First-principles data

When the nitrogen-nitrogen pair (N_O–N_O) in o-HfO₂ in Pca2₁, No. 29 (charge -1, spin 1/2, on the O site with 3 Hf at a mean 2.10 Å and the O site with 4 Hf at a mean 2.18 Å, about C1 symmetry, nucleus: Hf with 6 O at 2.04 to 2.27 Å and 1 N at 2.17 Å, 2.17 Å from the atom with the most spin) is calculated with HSE06 (remark: this charge is never the stable one; the electron may be partly the host's own; the isotropic part lacks core polarization), the ¹⁷⁷Hf A-tensor eigenvalue of smallest magnitude is -22.1 MHz, the principal component of A(¹⁷⁷Hf) with the second-largest magnitude is -22.8 MHz and the principal component of A(¹⁷⁷Hf) with the largest absolute value is -23.8 MHz.